First-principles data

| crystal | case | functional | remark | mean nearest-neighbour distance of oxygen [Å] | shortest bond length around O [Å] | maximum nearest-neighbour distance of O [Å] | displacement of the O atom from its ideal lattice site [Å] | supercell magnetic moment per dopant atom [μB] | ⟨dNN⟩ of the replaced atom in the pure host [Å] |
|---|---|---|---|---|---|---|---|---|---|
| F-43m AlSb with [O_Sb] = 1.1×10²¹ cm⁻³ (6.25% of Sb sites) | neutral dopant in a periodic supercell, lattice parameters fixed at undoped r2SCAN+rVV10 values, 3m site symmetry | r²SCAN | not checked against measurements | 2.307 | 1.923 | 3.458 | 0.74 | 0.94 | 2.667 |
| O-doped BAs (F-43m, 5.7×10²⁰ cm⁻³, 1.56% of As sites substituted) | periodic array of neutral dopants, at the undoped r2SCAN lattice, site symmetry mm2 | r²SCAN | not checked against measurements; another form is close in energy, and other methods may prefer it | 2.124 | 1.446 | 2.803 | 0.67 | 1 | 2.072 |